Simulation summary

| Compound | Space group | Theory | Remark | Result |
|---|---|---|---|---|
| Ga6P5Sb | Cm, #8 | r2SCAN+rVV10 | - | directional harmonic mean hole mass ⟨1/m_h*⟩⁻¹ 0.210 m_0 |
| TaWReS6 | Cm, #8 | rVV10 | - | directional harmonic mean hole mass ⟨1/m_h*⟩⁻¹ 0.769 m_0; shear modulus (VRH average) 35.88 GPa; VRH Young's modulus 89.13 GPa; ν_VRH 0.242 |
| LaSO | Cmce, #64 | vdW-DF2 | doubtful | directional harmonic mean hole mass ⟨1/m_h*⟩⁻¹ 0.733 m_0 |
| Na2LiLu3Rh3Sb3 | Imm2 | DFT-r2SCAN | - | directional harmonic mean hole mass ⟨1/m_h*⟩⁻¹ 0.171 m_0; shear modulus (VRH average) 49.53 GPa; VRH Young's modulus 127.6 GPa; ΔH_mix relative to LiLuRhSb (F-43m) and NaLuRhSb (F-43m) 4.144 meV atom⁻¹; ν_VRH 0.288; longitudinal sound velocity v_l (polycrystalline) 4.208 km s⁻¹ |